Computed values

- reconstructed amorphous InGaZnO₄ with OH, then OH replaced by Br at 0.9 per nm², recoil ejection of Br from the surface, T = 0 K, cell area A = 1.16 nm², outward recoil ⊥ surface, outermost Br bound to 1 surface In: r2SCAN+rVV10 on r2SCAN geometries (remark: not checked against measurements; a learned potential made the glass) energy to remove a neutral Br atom to infinity without relaxation 4.00 eV
- amorphous HfO₂ with no surface termination, recoil ejection of O from the surface, O recoil perpendicular to and away from the surface, site 1.21 Å below the outermost atom, 3 O–Hf surface bonds, cell area 1.19 nm², 0 K: RPBE on r2SCAN geometries (remark: not checked against measurements; a learned potential made the glass) energy to remove a neutral O atom to infinity without relaxation 9.01 eV